We ran PBE0-D3(BJ)/SMD//B3LYP-D4 with 12 explicit outer waters on the aqueous half-reaction [GeF2(OH)4]²⁻ + 2 H⁺ + 2 e⁻ ⇌ [GeOF2]²⁻ + 3 H2O (remark: the method's mean absolute error on like measurements is 0.19 V) and found that its standard reduction potential vs. SHE is -0.26 V.
When the aqueous reduction reaction [TiF3(OH)2]⁻ + H2O + H⁺ + e⁻ ⟶ [TiF3(OH)(H2O)2]⁻ is calculated with LC-ωPBE-D3(BJ)/SMD//B3LYP-D4 with no outer waters (remark: the same calculation in ωB97M-V/SMD missed its lab check; the method's mean absolute error on like measurements is 0.44 V), the standard reduction potential vs. SHE is -0.35 V.